Calculated properties

crystal; symmetry; method; remark; result
monoclinic PbSnMg2S2Se2; Cm, no. 8; PET-OMAD-S+D3(BJ) (machine-learned potential); -; "shear modulus (Hill average) 31.70 GPa; Young's modulus (Hill average) 81.54 GPa; highest zone-centre vibration of the computed cell 265.4 cm⁻¹; energy of mixing from MgPbSSe and MgSnSSe in the C2/m structure -0.316 meV/atom; Poisson's ratio (Hill average) 0.286; longitudinal speed of sound in a polycrystal 4.290 km/s"
BaRaPb2F8; P4/mmm; PET-MAD-S 1.6 (machine-learned potential); -; "shear modulus (Hill average) 23.31 GPa; Young's modulus (Hill average) 62.49 GPa; highest zone-centre vibration of the computed cell 315.1 cm⁻¹; energy of mixing from BaRa3F8 and BaPb3F8 in the Pm-3m structure -8.574 meV/atom; Poisson's ratio (Hill average) 0.341; longitudinal speed of sound in a polycrystal 3.778 km/s"
monoclinic Pb4Rb3CsBr12; Pm, no. 6; MACE-MPA-0 (machine-learned potential); -; "shear modulus (Hill average) 4.51 GPa; Young's modulus (Hill average) 11.93 GPa; highest zone-centre vibration of the computed cell 159.0 cm⁻¹; energy of mixing from CsPbBr3 and RbPbBr3 in the Pnma structure 0.671 meV/atom; Poisson's ratio (Hill average) 0.323; longitudinal speed of sound in a polycrystal 1.930 km/s"
tetragonal Ba2LiSbO; P4/mmm, no. 123; PBEsol; -; "shear modulus (Hill average) 29.65 GPa; Young's modulus (Hill average) 72.98 GPa; elastic constant C11 93.09 GPa; elastic constant C12 22.27 GPa; elastic constant C13 30.41 GPa; elastic constant C33 59.48 GPa"
orthorhombic CaSrN12; F222, no. 22; rev-vdW-DF2; -; "shear modulus (Hill average) 17.15 GPa; Young's modulus (Hill average) 45.64 GPa; highest zone-centre vibration of the computed cell 2114 cm⁻¹; Poisson's ratio (Hill average) 0.331; longitudinal speed of sound in a polycrystal 5.233 km/s; transverse speed of sound in a polycrystal 2.631 km/s"
monoclinic PoSe2; C2/m, no. 12; rVV10; doubtful: it relaxed to a cell whose proportions differ from the given one's by over 8%; "shear modulus (Hill average) 18.85 GPa; Young's modulus (Hill average) 47.92 GPa; Poisson's ratio (Hill average) 0.271"
monoclinic Sr2Ba2AsSbI2; P2/m, no. 10; MACE-MPA-0 (machine-learned potential); -; "shear modulus (Hill average) 13.98 GPa; Young's modulus (Hill average) 34.05 GPa; Poisson's ratio (Hill average) 0.218; longitudinal speed of sound in a polycrystal 2.948 km/s; transverse speed of sound in a polycrystal 1.771 km/s; elastic Debye temperature 167.9 K"
orthorhombic AlZn2LiLa; Imm2, no. 44; PET-OMat-S (machine-learned potential); -; "shear modulus (Hill average) 18.35 GPa; Young's modulus (Hill average) 48.92 GPa; Poisson's ratio (Hill average) 0.333; longitudinal speed of sound in a polycrystal 3.856 km/s; transverse speed of sound in a polycrystal 1.930 km/s; elastic Debye temperature 235.6 K"